Simulation summary

chalcopyrite AgInTe$_2$ was studied in HSE06 with spin-orbit coupling, where its spin splitting at the conduction edge in HSE06 equals 0.000 meV, its Rashba coefficient of the conduction edge in HSE06 equals 0.00 eV Å, its valley splitting of the valence edge in HSE06 equals 0.000 meV and its excess of the least direct gap over the band gap with spin-orbit coupling in HSE06 equals 0.00 eV.

AlAsTeZn (No. 31) was studied in HSE06 with spin-orbit coupling, where its spin splitting at the conduction edge in HSE06 equals 0.000 meV, its Rashba coefficient of the conduction edge in HSE06 equals 0.00 eV Å, its valley splitting of the valence edge in HSE06 equals 0.000 meV and its excess of the least direct gap over the band gap with spin-orbit coupling in HSE06 equals 0.00 eV.